## S added to a Ga dangling bond backed by two As and one O, near the interface between Al₂O₃ and the cation-terminated (001) face of In₀.₅Ga₀.₅As, 0.4 Å into In₀.₅Ga₀.₅As from interface 1 (cation-terminated top (001) face of In₀.₅Ga₀.₅As, in contact with Al₂O₃)
TASK results
remark: one site in one model; a lower structure may be missing; the passivant also bonds to other atoms; the same calculation in HSE06 missed its lab check
transition level above valence band of In0.5Ga0.5As (+1/-1): 0.09 eV

## P vacancy near the interface of coherently strained In₀.₅Ga₀.₅As on InP(001), d = 5.2 Å from interface 1 into InP, NN: 4 In
DFT-HSE06 results
remark: one site in one model; a metastable level; this method missed its lab check
transition level above valence band of In0.5Ga0.5As (0/-1): 0.49 eV
transition level below conduction band of In0.5Ga0.5As (0/-1): 0.02 eV
transition level above valence band of InP (0/-1): 0.96 eV
transition level below conduction band of InP (0/-1): 0.36 eV